Calculations on SiH$_3$(NiPr$_2$) on O-capped TiN(111), one full O layer on the next layer's N sites (molecular adsorption, coverage 1.08 nm⁻²) with r²SCAN+rVV10 (remark: an idealized termination; at best metastable, as a reacted form is lower in r2SCAN+rVV10; a bond of the surface opens) yield a shortest bond from adsorbate N to surface Ti of 2.16 Å, a largest change in Si-N bond length on adsorption of 0.117 Å, a largest change in C-N bond length on adsorption of 0.078 Å and a largest change in Si-H bond length on adsorption of -0.013 Å.